HSE06-D3(BJ) on r2SCAN+rVV10 geometries gives a heterostructure of monolayer SnSe2 on polar monolayer CuInP2Se6 (√3×√3 on 1×1 cells, rotated by 30°, the polar layer strained to fit, as the polar layer's dipole switches from away from SnSe2 to toward it) (remark: not checked against measurements) a variation of the out-of-plane electrostatic potential step Δφ (upper vacuum minus lower vacuum) of 0.699 V.